Compound & Symmetry & System & Method & Remark & Result & measured \\
\hline
ordered Ta0.2Nb0.8N & P-6m2 & uniaxial strain ε = +1% along [11-20] & r2SCAN & - & mean lateral strain ε_lat -0.229 % & - \\
Ru2Co3Si10 & I4/mmm & - & PBE & - & cell volume per atom 13.8 Å3/atom & - \\
Cu2ScAlO4 & P-3m1 & - & PBE & - & static relative permittivity 11.7 & - \\
BaYbMg4Bi4 & C2/m & - & SevenNet-0 (machine-learned potential) & - & formation energy per atom -0.57 eV/atom & - \\
InGa4AlP6 & Cm & - & PBEsol & - & harmonic mean of the directional hole effective masses 0.275 m_0 & - \\
β-quartz GeO2 & - & - & PBEsol & - & theoretical band-gap energy 3.21 eV & GeO2 (rutile, P42/mnm): band gap 4.68 eV \\
ordered W0.25Mo0.75 & P2/m & uniaxial strain ε = +2.4% along [001] & r2SCAN & - & distance from W to its farthest first-shell neighbor 2.787 angstrom; mean lateral strain ε_lat -0.686 % & - \\
ZrTiNb2N4 & R3m & biaxial ε∥ = +2%, (0001) plane & PBEsol & - & cell volume per atom 10.7 Å3/atom & - \\
MAX-phase V2GaN & - & uniaxial strain ε = +1% along [0001] & PBEsol & - & average DOS within approximately ±0.2 eV of the Fermi level 0.790 states/eV per atom; energy difference ΔE with respect to the unstrained lattice 0.817 meV/atom; axial stress under uniaxial loading (tensile positive) 2.075 GPa & - \\
corundum-type In2O3 & - & (0001) in-plane biaxial strain of -2.4%, no out-of-plane cell relaxation & PBE+D3 & doubtful & harmonic mean of the directional hole effective masses 1.282 m_0 & - \\
ordered Fe2Si0.25Ge0.75 & P-6m2 & at 2.5 GPa & CHGNet 0.3.0 (machine-learned potential) & - & cell volume per atom 11.6 Å3/atom & - \\
AlBAs2 & C2/m & - & r2SCAN & - & average DOS within approximately ±0.2 eV of the Fermi level 0.071 states/eV per atom & - \\